PBE0-D3(BJ)//ωB97X-D3(BJ) predicts that the gas-phase dissociative ionization e⁻ + SiMe(OMe) → Si(OMe) + CH3⁺ + 2 e⁻ (remark: not checked against measurements) has a minimum energy thermochemically required for the reaction at 0 K of 13.05 eV. PBE0-D3(BJ)//ωB97X-D3(BJ) gives the gas-phase ion-pair formation e⁻ + HfCl2(OMe)2 → HfCl2(OMe)⁺ + OCH3⁻ + e⁻ (remark: not checked against measurements) a minimum energy thermochemically required for the reaction at 0 K of 10.79 eV. PBE0-D3(BJ)//ωB97X-D3(BJ) gives the gas-phase dissociative electron attachment e⁻ + FeCpCl(CO)2 → FeCl(CO)2⁻ + Cp (remark: not checked against measurements; the double hybrid and the other functionals disagree) a minimum energy thermochemically required for the reaction at 0 K of 0.42 eV. PBE0-D3(BJ)//ωB97X-D3(BJ) predicts that dissociative electron capture by gaseous SiHF₂Br to give SiHFBr⁻ and atomic fluorine (remark: not checked against measurements) has a minimum energy thermochemically required for the reaction at 0 K of 4.39 eV. r2SCAN-D4//ωB97X-D3(BJ) predicts that the gas-phase electron-impact dissociative ionization e + RuF₃(NH₂) → RuF₃⁺ + NH₂ + 2e (remark: not checked against measurements; a ground state's spin is unsure) has a minimum energy thermochemically required for the reaction at 0 K of 13.08 eV. PBE0-D3(BJ)//ωB97X-D3(BJ) predicts that electron-induced dipolar dissociation (DD) of an isolated CBr molecule into C⁺ and Br⁻ (remark: not checked against measurements) has a minimum energy thermochemically required for the reaction at 0 K of 11.81 eV. ωB97M-V//ωB97X-D3(BJ) gives the gas-phase EI fragmentation pathway MgBr(NH₂) + e⁻ → Mg(NH₂) + Br⁺ + 2e⁻ (remark: not checked against measurements) a minimum energy thermochemically required for the reaction at 0 K of 15.96 eV. B2GP-PLYP-D3(BJ)//ωB97X-D3(BJ) predicts that the electron-attachment-induced fragmentation of an isolated (AlH₃)2 cluster into AlH₃⁻ and AlH₃ (remark: not checked against measurements) has a minimum energy thermochemically required for the reaction at 0 K of 1.17 eV. CCSD(T)//ωB97X-D3(BJ) gives the gas-phase dissociative ionization e⁻ + ZrCpCl2 → ZrCpCl⁺ + Cl + 2 e⁻ (remark: not checked against measurements) a minimum energy thermochemically required for the reaction at 0 K of 11.54 eV. r2SCAN-D4//ωB97X-D3(BJ) gives the gas-phase dissociative ionization e⁻ + AlPhCl → AlPh + Cl⁺ + 2 e⁻ (remark: not checked against measurements) a minimum energy thermochemically required for the reaction at 0 K of 16.97 eV. r2SCAN-D4//ωB97X-D3(BJ) predicts that Cl⁻ formation from gaseous InClI by electron-induced ion-pair dissociation, leaving InI⁺ (remark: not checked against measurements) has a minimum energy thermochemically required for the reaction at 0 K of 7.36 eV. CCSD(T)//ωB97X-D3(BJ) predicts that the gas-phase dissociative electron attachment e⁻ + V(OiPr) → V + OiPr⁻ (remark: not checked against measurements; a ground state's spin is unsure) has a minimum energy thermochemically required for the reaction at 0 K of 2.17 eV.